compound; space group; functional; result
TaMn2Ge; I4/mmm; r²SCAN; max. atomic-sphere spin moment m_s 3.43 Bohr magnetons
YAgK2Br6; P21/c; r2SCAN+rVV10; "E_above_hull 17 meV/atom; cohesive energy per atom 3.58 eV atom⁻¹; density 4.02 g/cm^3"